Computed values

P vacancy near the Al2O3/In-terminated InP(001) interface, 4.9 Å into the InP from interface 2, the lower cation-terminated (001) face of InP against Al2O3, at a site bonded to 4 In by HSE06 hybrid DFT (remark: one site in one model; a metastable level; this method missed its lab check) -> +3/+2 trap level above the InP valence band edge 0.48 eV, (+3/+2) charge transition level below the CBM of InP 0.84 eV, E(+3/+2) − EV, with EV of amorphous Al2O3 1.75 eV, (+3/+2) charge transition level below the CBM of amorphous Al2O3 3.69 eV, +2/+1 trap level above the InP valence band edge 0.12 eV, (+2/+1) charge transition level below the CBM of InP 1.20 eV